Calculated properties

Task: estimate the HSE result for tetragonal NbPdAl in I4mm, #107 (on the lattice of NbPdGa).
Answer: density of states within about 0.2 eV of the Fermi level 0.297 states/eV per atom and mean Fermi velocity 5.737 10⁵ m/s

Q: What does DD-r2SCANH give for tetragonal SrZrO2Te in P4mm, #99?
A: The calculated band gap is 2.3 eV.

Q: What does HSE give for tetragonal MgPt2In in I4/mmm, #139 (+3% biaxial strain in the (001) plane) (remark: without LO-TO splitting)?
A: The highest zone-center phonon frequency is 269 cm-1.

Task: estimate the r²SCAN result for monoclinic AlIn2GaO4F4 in Cm, #8.
Answer: mean electron effective mass 0.35 m_e

Q: What does MACE-MPA-0+D3(BJ) (machine-learned potential) give for Bi2SiO5 in Cmc21?
A: The volume is 14 Å³/atom.

Task: estimate the r²SCAN result for orthorhombic PdPt5Ag2 in Immm, #71 (-1.6% uniaxial strain along [001]).
Answer: lowest optical phonon at the zone centre (negative if imaginary) 79.73 cm⁻¹

Task: estimate the r²SCAN result for tetragonal Sc3LiAl2 in P4/mmm, #123.
Answer: volume 20 Å³/atom

Task: estimate the r²SCAN result for monoclinic CuAgAl10 in C2/m, #12.
Answer: mean distance from Ag to its 12 nearest neighbours 2.778 Å and mean distance from Cu to its 12 nearest neighbours 2.755 Å

Task: estimate the r2SCAN+D3(BJ) result for monoclinic CdIn2S2Se2 in C2, #5.
Answer: volume 27 Å³/atom

Task: estimate the r2SCAN+rVV10 result for trigonal GaAlTeS in P3m1, #156 (remark: doubtful).
Answer: hole mass (harmonic mean over directions) 0.260 m_e

Task: estimate the HISS result for trigonal Pb2SnSTe2 in P3m1, #156 (at 3 GPa).
Answer: calculated band gap 0.6 eV

Q: What does MACE-MPA-0 (machine-learned potential) give for tetragonal ScAu5Si in P4/mmm, #123?
A: The bulk modulus is 110 GPa.